Crystal & Theory & Free energy of solute segregation to grain boundaries [eV] & Segregation energy at the most favourable site [eV] & Volume change per solute atom [Å^3] \\
\hline
B in Cu at 750 K & r2SCAN meta-GGA & -1.40 & -1.69 & 10.3 \\
Ge in Cu at 750 K & r2SCAN meta-GGA & -0.381 & -0.565 & 3.68 \\
Ge in Ag at 400 K & r2SCAN meta-GGA & -0.255 & -0.431 & 0.09 \\
Fe solute in Al at 600 K & r2SCAN meta-GGA & -0.329 & -0.720 & -7.77 \\
Co solute in Cu at 700 K & r2SCAN meta-GGA & -0.079 & -0.074 & 0.419 \\
La solute in Cu at 500 K & r2SCAN meta-GGA & -1.93 & -2.42 & 22.4 \\
Ru solute in Ni at 900 K & r2SCAN meta-GGA & -0.238 & -0.385 & 4.19 \\
B solute in Ag at 750 K & r2SCAN meta-GGA & -0.284 & -0.742 & 11.0 \\
Co solute in Al at 500 K & r2SCAN meta-GGA & -0.701 & -1.09 & -11.0 \\
Pd solute in Al at 650 K & r2SCAN meta-GGA & -0.352 & -0.528 & -3.66 \\
Mo solute in Ag at 700 K & r2SCAN meta-GGA & -0.044 & -0.066 & 1.73 \\
Ti solute in Cu at 550 K & r2SCAN meta-GGA & -0.428 & -0.527 & 5.16 \\